crystal & theory & remark & thermochemical reaction threshold ΔE(0 K) [eV] \\
\hline
the gas-phase dissociative electron attachment e⁻ + TaH3 → TaH2 + H⁻ & ωB97M-V//ωB97X-D3(BJ) & not checked against measurements; a ground state's spin is unsure & 2.45 \\
gas-phase dissociative electron attachment e⁻ + RuCp(allyl) → RuCp + allyl⁻ & r2SCAN-D4//ωB97X-D3(BJ) & not checked against measurements & 3.52 \\
gas-phase dissociative electron attachment e⁻ + Si(CH2Ph)F3 → SiF3⁻ + CH2Ph & PBE0-D3(BJ)//ωB97X-D3(BJ) & not checked against measurements & 1.30 \\
the gas-phase dissociative ionization e⁻ + Mn(allyl) → Mn + allyl⁺ + 2 e⁻ & ωB97M-V//ωB97X-D3(BJ) & not checked against measurements & 8.88 \\